Computed values

[r2SCAN with HSE06 band edges] cubic scandium oxide (Ia-3), substitutional lead impurity at the scandium site (PbSc), Wyckoff 8a site with 6 O neighbours, mean distance 2.12 Å, chemical potentials set to the elemental phases (remark: not checked against measurements): midgap formation energy = 8.13 eV, equilibrium charge state for a mid-gap Fermi level = 1 e
[rev-vdW-DF2 with HSE06 band edges] MgZnSe2 (P-4m2), interstitial Pd, an ordered alloy, with the pure elements as reservoirs (remark: a lower state may be missing; not checked against measurements): midgap formation energy = 1.18 eV, equilibrium charge state for a mid-gap Fermi level = 0.00 e
[HSE06 hybrid DFT] Al2SbAs (P-4m2), I on As's site, an ordered alloy, with the pure elements as reservoirs (remark: not checked against measurements): midgap formation energy = 1.69 eV, equilibrium charge state for a mid-gap Fermi level = 2 e, defect formation energy ΔHD,q (q = +2, EF = EV) = 0.35 eV
[r2SCAN with HSE06 band edges] Ga3AlP4 (P-43m), nickel at an interstitial site (Ni_i), ordered alloy, elemental reference states for all atomic chemical potentials (remark: a lower state may be missing; not checked against measurements): midgap formation energy = 1.33 eV, equilibrium charge state for a mid-gap Fermi level = 0.00 e
[rev-vdW-DF2 with HSE06 band edges] YAl3N4 (Cm), Br on N's site, an ordered alloy, on the 2a site with 4 Al neighbours at a mean 2.02 Å, with the pure elements as reservoirs (remark: a lower state may be missing; not converged with the cell's size; not checked against measurements): midgap formation energy = 0.70 eV, equilibrium charge state for a mid-gap Fermi level = 2 e
[rev-vdW-DF2 with HSE06 band edges] monoclinic arsenic triselenide (P2_1/c), chromium at an interstitial site (Cr_i), μi = μi(pure element) for every species (remark: a lower state may be missing; not checked against measurements): midgap formation energy = 0.37 eV, equilibrium charge state for a mid-gap Fermi level = 2 e
[rev-vdW-DF2 with HSE06 band edges] zircon-type ZrSiO4, substitutional cerium impurity at the silicon site (CeSi), μi = μi(pure element) for every species (remark: not converged with the cell's size; not checked against measurements): midgap formation energy = 2.50 eV, equilibrium charge state for a mid-gap Fermi level = 0.00 e
[HSE06 hybrid DFT] zinc-blende ZnS (F-43m), substitutional lead impurity at the zinc site (PbZn), μi = μi(pure element) for every species (remark: not checked against measurements): midgap formation energy = 2.58 eV, equilibrium charge state for a mid-gap Fermi level = 0.00 e, defect formation energy ΔHD,q (q = +2, EF = EV) = 0.73 eV, defect formation energy ΔHD,q (q = +1, EF = EV) = 1.38 eV, defect formation energy ΔHD,q (q = 0, EF = EV) = 2.58 eV